* Na3Cl2I (space group P-3m1), +2.4% biaxial strain in the (0001) plane, other dimensions held: MS2 calculated energy gap 3.62 eV